Simulation summary

- ordered Hf₀.₅Zr₀.₅O₂ (space group I4₁/a, no. 88), +4.5% biaxial strain in the (001) plane, other dimensions held: PBEsol mean distance to the nearest neighbour 2.087 Å, shortest distance from Hf to its first shell of neighbours 2.077 Å, longest distance from Hf to its first shell of neighbours 2.077 Å
- BaPbZr₂O₆ (space group Pmm2, no. 25), +3% biaxial strain in the (010) plane, other dimensions held: PBE mean distance to the nearest neighbour 2.192 Å, shortest distance from Ba to its first shell of neighbours 2.889 Å, longest distance from Ba to its first shell of neighbours 3.252 Å
- Sr₂BN₂Cl (space group R-3m, no. 166), on the lattice of Sr2BN2Br: PBEsol mean distance to the nearest neighbour 2.050 Å, mean distance from the Cl site to its 6 nearest neighbours 3.219 Å
- WMoIrAg (space group Pmm2, no. 25), +1.6% uniaxial strain along [100], other dimensions held: LDA mean distance to the nearest neighbour 2.741 Å, shortest distance from Mo to its first shell of neighbours 2.736 Å, longest distance from Mo to its first shell of neighbours 2.834 Å
- Sn4S7Te (space group R3m), +2% biaxial strain in the (0001) plane, other dimensions held: PBEsol mean distance to the nearest neighbour 2.610 Å, shortest distance from Sn to its first shell of neighbours 2.580 Å, longest distance from Sn to its first shell of neighbours 2.891 Å
- Be₂NiMgAl₂ (space group Pm, no. 6), at 12 GPa: PBE (remark: doubtful: the cells may differ in a second way, such as a distortion that only some of them made, so their differences needn't come from the stated change) mean distance to the nearest neighbour 2.244 Å, mean distance from the Mg site to its 12 nearest neighbours 2.676 Å
- CoSb₃ skutterudite, +1.5% uniaxial strain along [111], other dimensions held: r2SCAN mean distance to the nearest neighbour 2.533 Å, shortest distance from Sb to its first shell of neighbours 2.531 Å, longest distance from Sb to its first shell of neighbours 2.547 Å
- ordered Ta₀.₂Nb₀.₈C (space group C2/m, no. 12), +3% uniaxial strain along [010], other dimensions held: PBEsol mean distance to the nearest neighbour 2.218 Å, shortest distance from C to its first shell of neighbours 2.205 Å, longest distance from C to its first shell of neighbours 2.265 Å
- BaSrIrO₄ (space group I4mm, no. 107), -3% biaxial strain in the (001) plane, other dimensions held: PBEsol mean distance to the nearest neighbour 2.133 Å, shortest distance from Ba to its first shell of neighbours 2.518 Å, longest distance from Ba to its first shell of neighbours 2.840 Å
- ordered Cd₀.₂₅Hg₀.₂₅Zn₀.₅S (space group P3m1, no. 156), +2% biaxial strain in the (0001) plane, other dimensions held: r2SCAN mean distance to the nearest neighbour 2.434 Å, shortest distance from Zn to its first shell of neighbours 2.343 Å, longest distance from Zn to its first shell of neighbours 2.439 Å
- orthorhombic TiNiSi (space group Pnma, no. 62), -1.5% biaxial strain in the (010) plane, other dimensions held: PBEsol mean distance to the nearest neighbour 2.357 Å, shortest distance from Si to its first shell of neighbours 2.266 Å, longest distance from Si to its first shell of neighbours 2.590 Å
- LaSi₆ (space group P4/nbm, no. 125), on the lattice of LaAl6: PBEsol mean distance to the nearest neighbour 2.651 Å, mean distance from the Si site to its first shell of neighbours 2.638 Å
- Cs₅RbBr₆ (space group P-3m1, no. 164), on the lattice of Cs5RbCl6: PBEsol mean distance to the nearest neighbour 3.408 Å, mean distance from the Br site to its 6 nearest neighbours 3.420 Å
- YSc₆AlN₈ (space group Pmm2, no. 25), +3% shear strain between [001] and [100]: PBE mean distance to the nearest neighbour 2.191 Å, shortest distance from Y to its first shell of neighbours 2.281 Å, longest distance from Y to its first shell of neighbours 2.389 Å
- Zr₃Si₅C₈ (space group P-4, no. 81), +1.5% biaxial strain in the (100) plane, other dimensions held: LDA mean distance to the nearest neighbour 1.958 Å, shortest distance from C to its first shell of neighbours 1.903 Å, longest distance from C to its first shell of neighbours 2.166 Å
- GeBi₃SbTe₇ (space group P3m1, no. 156), -4.5% biaxial strain in the (0001) plane, other dimensions held: rev-vdW-DF2 mean distance to the nearest neighbour 3.000 Å, shortest distance from Bi to its first shell of neighbours 3.025 Å, longest distance from Bi to its first shell of neighbours 3.203 Å
- Cu₃TeS₃Cl (space group R3m, no. 160), +3% shear strain between [1-100] and [11-20]: PBEsol mean distance to the nearest neighbour 2.291 Å, shortest distance from Cl to its first shell of neighbours 2.422 Å, longest distance from Cl to its first shell of neighbours 2.431 Å
- InGaP2 (space group P-4m2), on the lattice of InGaAs2: LDA mean distance to the nearest neighbour 2.491 Å, mean distance from the P site to its 4 nearest neighbours 2.525 Å
- Co₂Pd (space group P-3m1, no. 164), +1.5% biaxial strain in the (0001) plane, other dimensions held: LDA mean distance to the nearest neighbour 2.452 Å, shortest distance from Pd to its first shell of neighbours 2.602 Å, longest distance from Pd to its first shell of neighbours 2.623 Å
- Pt₃Ag (space group Cmmm, no. 65), -1.5% uniaxial strain along [001], other dimensions held: PBEsol mean distance to the nearest neighbour 2.706 Å, shortest distance from Pt to its first shell of neighbours 2.706 Å, longest distance from Pt to its first shell of neighbours 2.784 Å
- RbLaAl₂Ge₂ (space group Pmm2, no. 25), on the lattice of CsLaAl2Ge2: PBE mean distance to the nearest neighbour 2.833 Å, mean distance from the Rb site to its 12 nearest neighbours 3.594 Å
- Ga₆AlP₂As₅ (space group Cm, no. 8), +1% uniaxial strain along [100], other dimensions held: PBE mean distance to the nearest neighbour 2.443 Å, shortest distance from Al to its first shell of neighbours 2.398 Å, longest distance from Al to its first shell of neighbours 2.488 Å
- Ca₃Hg₂ (space group P4/mbm, no. 127), +1.5% biaxial strain in the (110) plane, other dimensions held: PBE mean distance to the nearest neighbour 3.280 Å, shortest distance from Hg to its first shell of neighbours 3.256 Å, longest distance from Hg to its first shell of neighbours 3.444 Å
- HfAg₅Sn₂ (space group Pmm2, no. 25), +2% biaxial strain in the (100) plane, other dimensions held: r2SCAN mean distance to the nearest neighbour 2.938 Å, shortest distance from Hf to its first shell of neighbours 2.966 Å, longest distance from Hf to its first shell of neighbours 3.360 Å